ordered Mg0.75Zn0.25Te (P-43m, #215) / hybrid DFT (HSE06) (remark: without LO-TO splitting) / highest-frequency Γ mode without LO–TO splitting 275 cm⁻¹
InPd3 (Pm-3m, #221), +1.6% uniaxial deformation along [110] / DFT (PBEsol) (remark: without LO-TO splitting) / highest-frequency Γ mode without LO–TO splitting 205 cm⁻¹
Cu2SSc2SeTe2 (C2, #5), at the lattice parameters of Cu2Ga2SeSTe2 / MACE-MPA-0+D3(BJ) (machine-learned potential) (remark: without LO-TO splitting) / highest-frequency Γ mode without LO–TO splitting 384 cm⁻¹
AlW3 (Pm-3n, #223) / PET-OMAD-S (machine-learned potential) (remark: without LO-TO splitting) / highest-frequency Γ mode without LO–TO splitting 337 cm⁻¹
S2Se2Sn5Te (R3m, #160), +2.4% biaxial strain parallel to (10-10) / DFT (r2SCAN) (remark: doubtful: the cells may differ in a second way, such as a distortion that only some of them made, so their differences needn't come from the stated change; without LO-TO splitting) / highest-frequency Γ mode without LO–TO splitting 220 cm⁻¹
Ba3O2Te (P-3m1, #164) / MACE-MPA-0 (machine-learned potential) (remark: without LO-TO splitting) / highest-frequency Γ mode without LO–TO splitting 320 cm⁻¹
MgCd5Se6 (P3m1) / DFT (PBEsol) (remark: without LO-TO splitting) / highest-frequency Γ mode without LO–TO splitting 292 cm⁻¹
ReFeB2 (Amm2) / DFT (r2SCAN) (remark: without LO-TO splitting) / highest-frequency Γ mode without LO–TO splitting 741 cm⁻¹
ScSiTe3 (P-31m, #162) / DFT (LDA) (remark: without LO-TO splitting) / highest-frequency Γ mode without LO–TO splitting 518 cm⁻¹
Ba2O9V3 (P21, #4), +1% biaxial strain parallel to (001) / DFT (PBEsol) (remark: without LO-TO splitting) / highest-frequency Γ mode without LO–TO splitting 909 cm⁻¹
stannite-type CuInS4Zn2, +0.8% uniaxial deformation along [110] / hybrid DFT (HSE06) (remark: without LO-TO splitting) / highest-frequency Γ mode without LO–TO splitting 334 cm⁻¹
As4Se5 (P21/m, #11) / MACE-MPA-0+D3(BJ) (machine-learned potential) (remark: without LO-TO splitting) / highest-frequency Γ mode without LO–TO splitting 232 cm⁻¹
Ta2O5 (Cmmm), at 3 GPa / DFT (r2SCAN) (remark: without LO-TO splitting) / highest-frequency Γ mode without LO–TO splitting 880 cm⁻¹
BrCl2Na (P63/mmc, #194) / DFT (PBEsol) (remark: without LO-TO splitting) / highest-frequency Γ mode without LO–TO splitting 316 cm⁻¹
loellingite As2Fe / hybrid DFT (HSE06) (remark: without LO-TO splitting) / highest-frequency Γ mode without LO–TO splitting 367 cm⁻¹
CdMg2Se4Zn (P-42m, #111) / DFT (PBEsol) (remark: without LO-TO splitting) / highest-frequency Γ mode without LO–TO splitting 292 cm⁻¹